| compound | space group | case | method | E<sub>vac</sub> − E<sub>F</sub> [eV] |
|---|---|---|---|---|
| tetragonal Sc<sub>4</sub>RhPd<sub>3</sub> | P4/mmm | (110)-oriented surface, 6.8 Å film | DFT-LDA | 3.53 |